Calculated properties

Calculations on NiPdAuIn [Pmmm, orthorhombic] with r²SCAN yield an interband ε$_2$ at 3 eV of 9.8 and an interband ε$_2$ at 5 eV of 6.7.
Calculations on L21 Ni$_2$MnSi with r²SCAN yield an interband ε$_2$ at 0.5 eV of 15, an interband ε$_2$ at 0.75 eV of 10, an interband ε$_2$ at 1 eV of 11, an interband ε$_2$ at 1.25 eV of 8.2, an interband ε$_2$ at 1.5 eV of 6.6 and an interband ε$_2$ at 2 eV of 8.3.